Simulation summary

Al6P4AsSb (Pm), neutral P vacancy (site 2 of 4), 48-atom cell
functional: LDA
computed HOMO-LUMO gap: 0.000 eV

Y4BSe3 (Cmmm)
functional: HSEsol
incompressibility: 86 GPa

Ca2Cu3Ga2 (C2/m)
functional: PBEsol
DOS near E_F (about ±0.4 eV): 0.476 states/eV per atom

K3NaFe2O8 (P-3m1), Rh substituting for Fe, 1 in 6
functional: vdW-DF-cx
total spin moment m_s of the cell: 11 μ_B
largest local spin magnetic moment μ_spin: 1.287 μ_B